chalcopyrite CuAlS2 (I-42d, tetragonal), Pd-for-Al substitution, 1 in 8; DFT-LDA (remark: doubtful: it includes the strain energy of another functional's geometry); substitution energy: 3.23 eV
ordered Ba0.5Sr0.5PdP (P-3m1, trigonal), As-for-P substitution, 1 in 8; DFT-LDA (remark: doubtful: it includes the strain energy of another functional's geometry); substitution energy: 0.21 eV